First-principles data

DFT-PBEsol predicts that Ca5MgS6 (C2/m) (remark: doubtful) has an electron effective mass of 0.41 m_e.

HSE06+D3 predicts that InGa3Se3S (Pm) has an electron effective mass of 0.17 m_e.

r²SCAN+D3(BJ) predicts that Cs2Y2S3Te (#156) has an electron effective mass of 0.51 m_e.

r²SCAN+D3(BJ) predicts that a sheet of ZrSn3S7Se (#6) (number of layers: 1) has an electron effective mass of 0.36 m_e.

TASK gives a sheet of Hf2SSe3 (P21/m) (2 layers) (remark: doubtful) an electron effective mass of 0.43 m_e.

DFT-PBEsol predicts that Ca4Mg3CoS8 (#42) (remark: doubtful) has an electron effective mass of 1.28 m_e.

HLE16 gives a sheet of Ge4SSe3 (#36) (2-layer stack) an electron effective mass of 0.24 m_e.

OFR2 predicts that Al2In2PAsSb2 (#38) has an electron effective mass of 0.11 m_e.